Computed values

crystal & space group & theory & result \\
\hline
cubic Ti$_4$Mn & P2$_1$3 & DFT-r2SCAN & largest atomic magnetic moment 3.08 Bohr magnetons; saturation magnetisation μ_0M_s 0.02 T; absolute value of the spin polarization at E$_F$ 2 %; energy of the lowest non-ferromagnetic order relative to the ferromagnetic state 13 meV per magnetic atom \\
monoclinic LaTi$_3$O$_6$ & Cc & r2SCAN+U & V/N 13.0 Å^3/atom \\